Simulation summary

Ba5Au2O8 in I4/mmm, tetragonal; r2SCAN meta-GGA; energy of formation -2.16 eV per atom
Sn2Ge3SeTe4 in Imm2; HSE06 hybrid DFT; calculated band gap 0.26 eV